Computed values

rev-vdW-DF2 run on dissociation of HN(CH3)2* into N(CH3)2* and H* on the Si-terminated (112) surface of tetragonal MoSi2 precovered with 14.5 Si/nm², A = 1.24 nm² (remark: the layer is metastable) finished: N–H distance in the transition state, breaking bond = 1.55 Å, abs(ν_imag) at the TS, rigid slab = 871 cm^-1, q_Bader(ads) at the TS = -0.68 e, ZPE(TS) − ZPE(reactant state) = -0.22 eV
rev-vdW-DF2 run on decomposition of chemisorbed or physisorbed NH2NH to surface-bound NH2N and H on N/Ti-terminated TiN(100) finished: N–H distance in the transition state, breaking bond = 1.50 Å, abs(ν_imag) at the TS, rigid slab = 417 cm^-1, q_Bader(ads) at the TS = -0.45 e, ZPE(TS) − ZPE(reactant state) = -0.11 eV
rev-vdW-DF2 run on Ta(NH3)Br3* dissociation to Ta(NH2)Br3* + H* over ε-TaN(10-11) with N termination finished: N–H distance in the transition state, breaking bond = 1.38 Å, abs(ν_imag) at the TS, rigid slab = 1330 cm^-1, q_Bader(ads) at the TS = -0.35 e, ZPE(TS) − ZPE(reactant state) = -0.19 eV
rev-vdW-DF2 run on surface reaction NH3(ads) + O(ads) → NH2(ads) + OH(ads) on Ru(0001) finished: N–H distance in the transition state, breaking bond = 2.07 Å, H···O distance in the TS geometry (bond making) = 0.99 Å, abs(ν_imag) at the TS, rigid slab = 85 cm^-1, q_Bader(ads) at the TS = -0.81 e, ZPE(TS) − ZPE(reactant state) = -0.09 eV
rev-vdW-DF2 run on chlorine-assisted abstraction N2H4* + Cl* → NH2NH* + HCl* on Rh(111) precovered with 6.0 Cl per nm², A = 1.01 nm² finished: N–H distance in the transition state, breaking bond = 2.29 Å, H···Cl distance in the TS geometry (bond making) = 1.34 Å, abs(ν_imag) at the TS, rigid slab = 466 cm^-1, q_Bader(ads) at the TS = 0.03 e, ZPE(TS) − ZPE(reactant state) = -0.17 eV
rev-vdW-DF2 run on reaction of adsorbed NH3 with adsorbed Cl to form adsorbed NH2 and adsorbed HCl on the (110) surface of CsCl-structured RuSi terminated by both Ru and Si finished: N–H distance in the transition state, breaking bond = 1.93 Å, H···Cl distance in the TS geometry (bond making) = 1.34 Å, abs(ν_imag) at the TS, rigid slab = 145 cm^-1, q_Bader(ads) at the TS = -0.62 e, ZPE(TS) − ZPE(reactant state) = -0.14 eV
rev-vdW-DF2 run on the reaction CH3NHCH2CH2N(CH3)CH3* → CH3N(CH3)CH2CH2NCH3* + H* on Ni/Si-terminated NiSi(111) finished: N–H distance in the transition state, breaking bond = 1.49 Å, abs(ν_imag) at the TS, rigid slab = 1154 cm^-1, q_Bader(ads) at the TS = -0.58 e, ZPE(TS) − ZPE(reactant state) = -0.23 eV
rev-vdW-DF2 run on the reaction NH2N* → NHN* + H* on Hf/N-terminated HfN(100) (remark: the program warned about an electronic state) finished: N–H distance in the transition state, breaking bond = 1.49 Å, abs(ν_imag) at the TS, rigid slab = 1116 cm^-1, q_Bader(ads) at the TS = -1.23 e, ZPE(TS) − ZPE(reactant state) = -0.20 eV
rev-vdW-DF2 run on the reaction Mo((CH3)3CNH)(NH3)* → Mo((CH3)3CNH)(NH2)* + H* on Mo/N-terminated β-Mo2N(001) (remark: the program warned about an electronic state) finished: N–H distance in the transition state, breaking bond = 1.33 Å, abs(ν_imag) at the TS, rigid slab = 1133 cm^-1, q_Bader(ads) at the TS = -0.31 e, ZPE(TS) − ZPE(reactant state) = -0.17 eV
rev-vdW-DF2 run on the reaction NH3* → NH2* + H* on Mo(110) precovered with 7.1 F per nm², 1.12 nm² cell (remark: the barrier may be too high, as the path starts above the reactants' lowest state; the layer rearranges into a higher form than its reference, and a lower one may exist) finished: N–H distance in the transition state, breaking bond = 1.36 Å, abs(ν_imag) at the TS, rigid slab = 1294 cm^-1, q_Bader(ads) at the TS = -0.24 e, ZPE(TS) − ZPE(reactant state) = -0.20 eV
rev-vdW-DF2 run on loss of one H atom from adsorbed HN(CH3)2 to the surface, forming N(CH3)2* and H*, on Al-terminated Al3Ti(110) finished: N–H distance in the transition state, breaking bond = 1.57 Å, abs(ν_imag) at the TS, rigid slab = 1140 cm^-1, q_Bader(ads) at the TS = -1.03 e, ZPE(TS) − ZPE(reactant state) = -0.26 eV
rev-vdW-DF2 run on decomposition of chemisorbed or physisorbed NH3 to surface-bound NH2 and H on Al/Rh-terminated RhAl(110) finished: N–H distance in the transition state, breaking bond = 1.64 Å, abs(ν_imag) at the TS, rigid slab = 671 cm^-1, q_Bader(ads) at the TS = -0.53 e, ZPE(TS) − ZPE(reactant state) = -0.25 eV
rev-vdW-DF2 run on the reaction HN(CH3)2* → N(CH3)2* + H* on Si-terminated tetragonal WSi2(112) finished: N–H distance in the transition state, breaking bond = 1.53 Å, abs(ν_imag) at the TS, rigid slab = 1091 cm^-1, q_Bader(ads) at the TS = -0.63 e, ZPE(TS) − ZPE(reactant state) = -0.23 eV
rev-vdW-DF2 run on the reaction HMe-amd* → Me-amd* + H* on Cu(111), HMe-amd: N,N'-dimethylacetamidine, Me-amd: N,N'-dimethylacetamidinate finished: N–H distance in the transition state, breaking bond = 1.51 Å, abs(ν_imag) at the TS, rigid slab = 1122 cm^-1, q_Bader(ads) at the TS = -0.34 e, ZPE(TS) − ZPE(reactant state) = -0.20 eV
rev-vdW-DF2 run on the reaction NH* + O* → OH* + N* on Si-terminated CoSi2(111) finished: N–H distance in the transition state, breaking bond = 1.29 Å, H···O distance in the TS geometry (bond making) = 1.25 Å, abs(ν_imag) at the TS, rigid slab = 1206 cm^-1, q_Bader(ads) at the TS = -2.67 e, ZPE(TS) − ZPE(reactant state) = -0.13 eV
rev-vdW-DF2 run on decomposition of chemisorbed or physisorbed CHNH2 to surface-bound CHNH and H on Al/Co-terminated CoAl(110) finished: N–H distance in the transition state, breaking bond = 1.31 Å, abs(ν_imag) at the TS, rigid slab = 1025 cm^-1, q_Bader(ads) at the TS = -0.49 e, ZPE(TS) − ZPE(reactant state) = -0.18 eV
rev-vdW-DF2 run on CH3C(NH)NH2* → CH3C(N)NH2* + H* on Co(0001) finished: N–H distance in the transition state, breaking bond = 1.45 Å, abs(ν_imag) at the TS, rigid slab = 1104 cm^-1, q_Bader(ads) at the TS = -0.54 e, ZPE(TS) − ZPE(reactant state) = -0.18 eV
rev-vdW-DF2 run on elementary step NH3* + Br* ⟶ NH2* + HBr* on Al-terminated γ-phase TiAl(110) finished: N–H distance in the transition state, breaking bond = 1.71 Å, H···Br distance in the TS geometry (bond making) = 1.54 Å, abs(ν_imag) at the TS, rigid slab = 329 cm^-1, q_Bader(ads) at the TS = -0.87 e, ZPE(TS) − ZPE(reactant state) = -0.17 eV
rev-vdW-DF2 run on elementary step NH2* → NH* + H* on NH-precovered Ir(111) (7.8 NH/nm²), A = 1.03 nm² (remark: the barrier may be far too high, as the path may not begin at the reactant's lowest pose; the layer rearranges into a higher form than its reference, and a lower one may exist; the barrier may be too low, as DFT didn't follow the whole path) finished: N–H distance in the transition state, breaking bond = 1.58 Å, abs(ν_imag) at the TS, rigid slab = 611 cm^-1, q_Bader(ads) at the TS = -0.45 e, ZPE(TS) − ZPE(reactant state) = -0.16 eV
rev-vdW-DF2 run on loss of one H atom from adsorbed CH2NH2 to the surface, forming CH2NH* and H*, on Al-terminated Al3Ta(110) finished: N–H distance in the transition state, breaking bond = 1.53 Å, abs(ν_imag) at the TS, rigid slab = 1143 cm^-1, q_Bader(ads) at the TS = -1.44 e, ZPE(TS) − ZPE(reactant state) = -0.23 eV
rev-vdW-DF2 run on NH3* → NH2* + H* on the Si-terminated C54-TiSi2(111) surface finished: N–H distance in the transition state, breaking bond = 1.39 Å, abs(ν_imag) at the TS, rigid slab = 1217 cm^-1, q_Bader(ads) at the TS = -0.51 e, ZPE(TS) − ZPE(reactant state) = -0.18 eV
rev-vdW-DF2 run on H–N bond cleavage in adsorbed NH, leaving H* and N*, on CoSi(100) with mixed Co/Si termination finished: N–H distance in the transition state, breaking bond = 1.54 Å, abs(ν_imag) at the TS, rigid slab = 1056 cm^-1, q_Bader(ads) at the TS = -1.68 e, ZPE(TS) − ZPE(reactant state) = -0.17 eV
rev-vdW-DF2 run on the reaction CH2NH* → CH2N* + H* on Si-terminated TaSi2(10-12) (remark: the surface itself rearranges) finished: N–H distance in the transition state, breaking bond = 1.46 Å, abs(ν_imag) at the TS, rigid slab = 1334 cm^-1, q_Bader(ads) at the TS = -1.36 e, ZPE(TS) − ZPE(reactant state) = -0.19 eV
rev-vdW-DF2 run on surface decomposition of NH2* to NH* + H* on the Al termination of θ-CuAl2(001) finished: N–H distance in the transition state, breaking bond = 1.56 Å, abs(ν_imag) at the TS, rigid slab = 1279 cm^-1, q_Bader(ads) at the TS = -1.68 e, ZPE(TS) − ZPE(reactant state) = -0.23 eV
rev-vdW-DF2 run on loss of one H atom from adsorbed NH2 to the surface, forming NH* and H*, on Si-terminated Mo3Si(110) finished: N–H distance in the transition state, breaking bond = 1.42 Å, abs(ν_imag) at the TS, rigid slab = 1172 cm^-1, q_Bader(ads) at the TS = -1.03 e, ZPE(TS) − ZPE(reactant state) = -0.18 eV